bare α-quartz SiO2(0001), closed by siloxane bridges, gain peak (mostly the symmetric C-H stretch of CH3 bonded to N) in the infrared difference spectrum (after less before, reacting groups only, field normal to the surface, 20 cm-1 line width) of the step Hf(NEtMe)4 → Hf(NEtMe)3* + NEtMe*, 1.4 nm² cell by r2SCAN+rVV10 (remark: not checked against measurements; the product may have lower forms) => IR intensity gained per cell (single-line equivalent at equal height) 38 km/mol
PCl3 adsorbate on a hydroxylated monoclinic HfO2(-111) surface with terminal and bridging OH coverages of 2.3 and 2.3 per nm², respectively, coverage 0.76 per nm², intact by ωB97M-V//r2SCAN+rVV10 (remark: not checked against measurements; at best metastable, as a reacted form is lower in r2SCAN+rVV10) => adsorbate binding energy Eb (more negative = stronger binding) -0.94 eV
aqueous cleavage of the Si-O bond of Si(OH)-O at a corner of the prism Si6O9, on the edge between its two triangles, whose other corners bear H (a cluster model of SiO2) by water (helped by H3PO4), 3 further explicit waters, etchant at 1 mol/L, associative path by PBE0-D3(BJ)/SMD//B3LYP-D4 (remark: this method missed its lab check) => ΔG‡(25 °C, largest rise from reactants or any earlier minimum) 95.2 kJ mol⁻¹, log10 of the pseudo-first-order Eyring rate constant per bond in s⁻¹ at 25 °C and 1 mol/L etchant -3.9
gas-phase reaction Zr(SiH3)(OMe)3 → Zr(SiH3)(OMe)2 + OMe by ωB97M(2)//PBE0-D3(BJ) (remark: not checked against measurements) => BDE_298 502.2 kJ mol⁻¹
TaC [Fm-3m], Ta migration by the vacancy mechanism, self-diffusion, rich limits set by the pure elements or spontaneous vacancies, ignoring other compounds by PBEsol on r2SCAN geometries (remark: the same calculation in r2SCAN missed its lab check; diffusion in real samples may be far faster) => activation energy of diffusion with equilibrium vacancies, Ta-rich 8.93 eV, activation energy of diffusion with equilibrium vacancies, C-rich 8.50 eV
amorphous Al2O3 with 7.2 OH per nm², reaction Mo(CO)6 → Mo(CO)5* + CO at a full inhibitor layer of 1-octanethiol (bound by OctSH + OH* → C8H17S* + H2O; 4.5 per nm²), less one molecule per cell,, 1.11 nm² cell by optB88-vdW//r2SCAN+rVV10 (remark: not checked against measurements; from a constrained structure, not a true saddle; one patch of a glass that a learned potential made; the slab has a lower form) => transition-state energy referenced to the reactants at infinite separation 3.61 eV, energy barrier with respect to the adsorbed state 4.22 eV
gas-phase dissociation LaMeCl2 → LaMeCl + Cl by ωB97M-V//ωB97X-D3(BJ) (remark: not checked against measurements) => bond dissociation energy (BDE) at 0 K 5.39 eV
aqueous equilibrium [Y(H2O)8]³⁺ + C2H4O7P2⁴⁻ ⇌ [Y(C2H5O7P2)(OH)(H2O)6]⁻ + H2O, ligand, in any protonation state: 1-hydroxyethane-1,1-diphosphonate by ωB97M-V/C-PCM//B3LYP-D4 with no outer waters (remark: the same calculation in ωB97M-V/SMD missed its lab check) => log₁₀ K_bind (25 °C) 52.0